{"formula": "bond scission in SiI2N(C(CH3)(NCH(CH3)2))(CH(CH3)2)* giving iPr-amd* + SiI2* on NiSi(111) with mixed Ni/Si termination", "case": "iPr-amd: N,N'-diisopropylacetamidinate", "xc": "r²SCAN+rVV10//rev-vdW-DF2", "remark": "not checked against measurements; the surface itself rearranges; a bond is so stretched that an adsorbate may be little more than its pieces", "reaction energy with each species adsorbed separately [eV]": -1.02}
{"formula": "clean (0001) surface of ruthenium", "case": "Ru atom (in O3Ru; bonded to 3 O, and to 2 Ru of the surface) of the adsorbed product of the step RuO4 → RuO3* + O*, adsorbed at an areal density of 0.99/nm²", "xc": "r²SCAN ΔSCF on r²SCAN+rVV10 geometries", "remark": "its lab check passed, but had no case like this; the product may have lower forms; less sure for a transition metal in a compound", "Ru 3d5/2 binding energy (referenced to the Fermi level, calibrated to one measured line) [eV]": 281.64, "ΔEB(Ru 3d5/2) relative to the substrate line [eV]": 1.65, "ΔBE_initial(Ru 3d5/2) vs. substrate peak [eV]": 1.55, "ΔBE_final(Ru 3d5/2) vs. substrate peak [eV]": 0.10}
{"formula": "amorphous InGaZnO4", "case": "nearest metal to an H on metal at an O vacancy holding two H (charge 0)", "xc": "LAK on r²SCAN geometries", "remark": "such values missed their lab check; a learned potential made the glass; some sites aren't minima in HSE06; some sites include a lasting rearrangement of the glass", "⁶⁷Zn nuclear quadrupole coupling constant C_Q (mean absolute value, 14 sites with Zn in that position) [MHz]": 18.4, "smallest absolute ⁶⁷Zn quadrupole coupling constant C_Q among 14 sites occupied by Zn [MHz]": 11.3, "max abs(C_Q) of ⁶⁷Zn over 14 sites where the atom is Zn [MHz]": 34.7, "⁶⁷Zn C_Q magnitude std. dev. (1σ, 14 Zn sites) [MHz]": 7.0, "size of the quadrupole coupling C_Q of ⁶⁷Zn (mean over the 8 sites where it's bonded to 3 O and 1 H) [MHz]": 19.3, "size of the quadrupole coupling C_Q of ⁶⁷Zn (mean over the 3 sites where it's bonded to 4 O and 1 H) [MHz]": 14.3}
{"formula": "isolated neutral Ar–I atom pair", "case": "lowest electronic state found, positive when I carries the partial positive charge", "xc": "scalar-relativistic r²SCAN", "electric dipole moment at an internuclear distance of 2 Å [D]": -2.94, "electric dipole moment at an internuclear distance of 2.2 Å [D]": -2.46, "electric dipole moment at an internuclear distance of 2.4 Å [D]": -1.97, "electric dipole moment at an internuclear distance of 2.6 Å [D]": -1.53, "electric dipole moment at an internuclear distance of 2.8 Å [D]": -1.13, "electric dipole moment at an internuclear distance of 3 Å [D]": -0.82}
{"formula": "gas-phase dissociative electron attachment e⁻ + GaMe2(PH3) → GaMe(PH3)⁻ + CH3", "xc": "r²SCAN-D4//ωB97X-D3(BJ)", "remark": "not checked against measurements; a structure keeps a stray imaginary mode", "0 K thermochemical threshold energy [eV]": 1.43}
{"formula": "the reaction MoF5* + SiH3* → MoF4* + SiH3F* on Si-terminated hexagonal MoSi2(10-11)", "xc": "harmonic transition-state theory on optB88-vdW//rev-vdW-DF2", "remark": "the same calculation in rev-vdW-DF2 missed its lab check on barriers; the surface itself rearranges; the barrier may be too low, as DFT didn't follow the whole path", "log10 of the forward rate constant in s⁻¹ at 200 °C, per site at unit coverages": 3.4, "log10 of the forward rate constant in s⁻¹ at 300 °C, per site at unit coverages": 5.2, "log10 of the forward rate constant in s⁻¹ at 400 °C, per site at unit coverages": 6.4, "300 °C reverse rate constant per site at unit coverages, log10(k/s⁻¹)": 3.7}
{"formula": "SnS-type SnTe monolayer", "case": "at +2% strain along the armchair axis with the other axis held, in a form with no polar shift, on the polar form's lattice", "xc": "HSE06 on r²SCAN+rVV10 geometries", "remark": "not checked against measurements", "relative energy (polar phase set to zero) [meV per 4-atom cell]": 40.95}
{"formula": "isolated Cr atom on suspended defect-free single-layer h-BN, strained 4% biaxially in tension", "xc": "r²SCAN+rVV10", "remark": "not checked against measurements; assumes that the spin changes freely", "barrier to cross the sheet from its landing position [eV]": 4.64}
{"formula": "beta-Si3N4", "sg": "P6_3/m, hexagonal", "case": "C–B complex (C_Si–B_Si), charge state +1, S = 1, approximately Cs symmetry", "xc": "PBEsol on HSE06 geometries", "net unpaired spin on all boron atoms combined [electrons]": -0.01, "net unpaired spin on all carbon atoms combined [electrons]": 0.01, "net unpaired spin on all nitrogen atoms combined [electrons]": 1.96, "net unpaired spin on all silicon atoms combined [electrons]": 0.05}
{"formula": "gas-phase dissociative ionization e⁻ + ZnMeBr → ZnMe + Br⁺ + 2 e⁻", "xc": "r²SCAN-D4//ωB97X-D3(BJ)", "remark": "not checked against measurements", "0 K thermochemical threshold energy [eV]": 15.94}
{"formula": "wurtzite GaN", "case": "vacancy–Fe complex (V_Ga–Fe_Ga), charge -3, spin 5/2, about C1 symmetry, nucleus: Ga with 4 N at 1.92 to 1.96 Å, 3.2 Å from the atom with the most spin, the higher in isotropic coupling's size of 2 such", "xc": "HSE06", "⁶⁹Ga nuclear quadrupole coupling eQV_zz/h [MHz]": -9.31, "EFG asymmetry parameter η": 0.38, "spin density integrated over the atom's Voronoi cell [electrons]": 0.009, "l = 0 projected spin population in the atom's PAW sphere [electrons]": 0.002, "PAW-sphere p spin population of the atom [electrons]": 0.004, "d-projected spin magnetization within the atom's PAW sphere [electrons]": 0.003}
{"formula": "a-SiO2 (4.1 OH/nm²)", "case": "reaction O-[C3H9Si]* + RuCpEt(CO)2 → O-Ru(C5H5)(CO)2* + [C3H9Si]Et (RuCpEt(CO)2 = dicarbonyl(cyclopentadienyl)(ethyl)ruthenium) at a full inhibitor layer of (dimethylamino)trimethylsilane (bound by SiMe3(NMe2) + H* → SiC3H9* + C2H7N; 2.8 per nm²), less one molecule per cell,, surface cell area 1.45 nm², p = 10 Pa", "xc": "transition-state theory on HSE06-D3(BJ)//r²SCAN+rVV10", "remark": "not checked against measurements; from a constrained structure, not a true saddle; one patch of a glass that a learned potential made; the final products' energy is unknown; the slab has a lower form; with estimated vibrations", "log10(r_net / s⁻¹) per site at 150 °C, competing reactions neglected": -54.7, "log10(r_net / s⁻¹) per site at 250 °C, competing reactions neglected": -44.5, "log10(r_net / s⁻¹) per site at 350 °C, competing reactions neglected": -37.6}
{"formula": "monoclinic HfO2", "sg": "P21/c", "case": "Zr on Hf's site, neutral, averaged over directions", "xc": "HSE06 (partly with r²SCAN force constants) + T-matrix and Boltzmann transport", "remark": "the same calculation in r2SCAN missed its lab check; the host's anharmonic force constants fit less well than usual", "defect concentration at which κ_latt(300 K) is 10% below its defect-free value [cm⁻³]": 3.7e+20}
{"formula": "NH2 on hydroxylated hexagonal La2O3(0001) at 10.0 OH nm⁻²", "case": "non-dissociative adsorption, θ = 0.83 nm⁻²", "xc": "r²SCAN+rVV10", "remark": "not checked against measurements; one of several forms of this termination; the surface is metastable, as it has a lower form", "Ead (negative values indicate attraction to the surface) [eV]": -0.65}
{"formula": "gaseous P(NCO)3⁺", "case": "doublet, cation of: tris(isocyanato)phosphine", "xc": "ωB97X-D3(BJ)", "Hirshfeld charge on P [e]": 0.62, "Hirshfeld charge on each isocyanato ligand [e]": 0.13, "Hirshfeld atomic spin population of phosphorus": 0.55, "Hirshfeld spin population on each isocyanato ligand": 0.15}
{"formula": "wurtzite Zn0.67Mg0.33O with Sr on 4.17% of the cation sites", "case": "stress-free, one quasi-random Zn30Mg16Sr2O48 cell, single domain", "xc": "LDA", "remark": "the same calculation in r2SCAN+rVV10 missed its lab check", "piezoelectric strain constant d33 [pm/V]": 17.7, "piezoelectric strain constant d31 [pm/V]": -8.0, "piezoelectric strain constant d15 [pm/V]": -12.3, "film piezoelectric modulus d33,f under substrate clamping, along c [pm/V]": 8.19}
{"formula": "gaseous BH(OEt)", "case": "name: ethoxohydridoboron", "xc": "PBE0-D3(BJ)//ωB97X-D3(BJ)", "remark": "not checked against measurements", "ionization energy without geometry relaxation [eV]": 7.93, "adiabatic ionisation energy [eV]": 6.28, "adiabatic EA [eV]": -0.02, "E(neutral) − E(anion) at the anion's equilibrium geometry [eV]": 0.26}
{"formula": "Th at the coincidence boundary between Ir (111) and hexagonal wurtzite AlN (000-1) terminated by N", "case": "most favorable segregation site, 1 solute per 0.77 nm², supercell with 4:3 surface cells, rotation angle 30°, in-plane strains in AlN of 1% and 1%", "xc": "r2SCAN", "remark": "an idealized interface, with no sites tried inside the AlN", "d_min(Th-N) at the Th solute [Å]": 2.30, "d_min(Th-Ir) at the Th solute [Å]": 2.73, "d_min(Th-Al) at the Th solute [Å]": 2.78, "Bader charge of the Th solute [e]": 2.05, "Th solute Voronoi volume [Å^3]": 18.4}
{"formula": "regular network Hf-O bond near the interface of a-SiO2 with an a-HfO2 overlayer", "case": "2.1 Å into the amorphous HfO2 from interface 1, total charge 0, reaction: Hf-O + HF → Hf-F + H-O", "xc": "r²SCAN + transition-state theory with a kT/h prefactor", "remark": "one path at one site in one model; not checked against measurements", "log10(kf/s⁻¹) with zero-point energy correction at 125 °C": -1.6, "log10(kf/s⁻¹) with zero-point energy correction at 400 °C": 4.5}
{"formula": "Cl_i in a-In-Ga-O (In:Ga = 1:5)", "case": "site where it sits as a chloride ion in charge state -1, Cl bonded to In at 2.54 Å and Ga at 2.66 Å, EF at the CBM, relative to ½Cl2", "xc": "HISS", "remark": "a learned potential made the glass; not checked against measurements; one site in one model", "E_f (q = -1) [eV]": -1.21}
{"formula": "perovskite (SrTiO3)_4 cell with Sc occupying 1 and Ta occupying 1 of the Ti positions", "case": "zero-stress geometry in P1, lowest-energy atomic arrangement found, axes chosen so that apc ≤ bpc ≤ cpc", "xc": "LDA", "remark": "not checked against measurements; functionals disagree on how polar it is; the cell is polar, so this may be a frozen ferroelectric's response; omits the quantum motion that keeps real SrTiO3 non-polar; includes local shifts around the defects", "polarization estimated from nominal ionic charges [μC/cm²]": 4.4}
{"formula": "w-AlN", "case": "Ge incorporated on the N sublattice (Ge_N), charge 0, spin 1/2, about C1 symmetry, nucleus: Al with 3 N at 1.87 to 1.89 Å and 1 Ge at 2.24 Å, 2.24 Å from the atom with the most spin", "xc": "PBEsol on HSE06 geometries", "remark": "the isotropic part lacks core polarization", "isotropic ²⁷Al HFCC [MHz]": -6.42, "²⁷Al anisotropic hyperfine constant b (A∥ = a + 2b) [MHz]": 1.84}
{"formula": "a-MoO3 with 4.1 OH/nm² (Mo native oxide model)", "case": "reaction HfCp(NMe2)3 → Hf(C5H5)(NMe2)2* + NMe2* (HfCp(NMe2)3 = (cyclopentadienyl)tris(dimethylamido)hafnium), cell footprint 1.46 nm²", "xc": "r²SCAN+rVV10", "remark": "this method missed its lab check on barriers; a lower path may exist; an electron probably moves on adsorption; one patch of a glass that a learned potential made; the path was followed in a higher electronic state", "activation barrier from the adsorbed state [eV]": 0.82}
{"formula": "anatase TiO2 with 6 Ge for Ti in 8 formula units", "case": "one quasi-random cell, stress-free, space group C2/m, the ideal anatase cell's axes a ≤ b, single domain at 0 K and fixed strain", "xc": "LDA", "remark": "the same calculation in r2SCAN+rVV10 missed its lab check", "large-signal permittivity along b over ±1 MV/cm": 16.2, "field-induced polarization along b at 1 MV/cm [μC/cm²]": 1.34, "volumetric capacitive energy density at 1 MV cm⁻¹ along b [J/cm³]": 0.67}